r2SCAN run on rhombohedral perovskite AlLaO3 finished: ratio of maximum to minimum directional lattice thermal conductivity at 600 K from the Boltzmann transport equation with the r2SCAN functional = 1.18, smallest principal value of the lattice thermal conductivity tensor at 600 K from the Boltzmann transport equation with r²SCAN = 5.17 W/m-K, mean fractional phonon linewidth at T = 600 K from r²SCAN Boltzmann transport calculations = 4.6 %, LTC in the direction of easiest heat flow at 600 K from the phonon Boltzmann equation at the r2SCAN level = 6.11 W/m-K, phonon MFP at 50% of cumulative κ_L at 600 K from the Boltzmann transport equation with r2SCAN = 1.7 nm, isotropic average of the lattice thermal conductivity tensor at 600 K without isotopic disorder (phonon Boltzmann equation, r2SCAN meta-GGA) = 5.49 W/m-K